According to r²SCAN, orthorhombic Ca3Sn intermetallic (Pnma, #62) has a net magnetic moment of 0.00 μB per atom.

According to r2SCAN+U, rhombohedral InAl2GeO6 (R-3, #148) has a density of 4.82 g/cm³.

According to r²SCAN, orthorhombic platinum germanide (Pt3Ge5) (Pmn21, #31) has a volume of 17.9 Å³ per atom.

At the r²SCAN level, tetragonal chromium germanide (Cr7Ge) (P-4m2, #115) shows a density of 6.91 g/cm³, an energy above competing phases of 22 meV/atom, a cohesive energy of 3.52 eV/atom and a states at Fermi level of 0.42 per eV per atom.